DFT results

When B_N in h-BN (at the measured lattice, charge -2, atom: B with 4 B at 1.59 to 1.87 Å, part of the defect) is calculated with r2SCAN ΔSCF (remark: such values missed their lab check, which had only other elements), the core-level B 1s binding-energy shift (relative to the perfect crystal) is -8.75 eV, the initial-state part of the B 1s shift (relative to the perfect crystal) is -7.93 eV and the final-state (screening) part of the B 1s shift (relative to the perfect crystal) is -0.82 eV.

When a B atom (in B2H6; bonded to 3 H, and to O of the surface) of reacted B2H6 (rearranged) on amorphous Al2O3 with 7.2 OH groups/nm² (coverage 0.90 per nm²) is calculated with PBEsol ΔSCF on r2SCAN+rVV10 geometries (remark: not checked against measurements; one small patch, and a learned potential made the glass; the surface is metastable, as it has a lower form; other products may be lower), the core-level B 1s binding-energy shift (relative to B bonded to 4 H and B in gaseous B2H6) is -1.36 eV.